1. monoclinic ScSbO4 [P21/c, No. 14]: SevenNet-l3i5 (machine-learned potential) heat of formation -2.3 eV/atom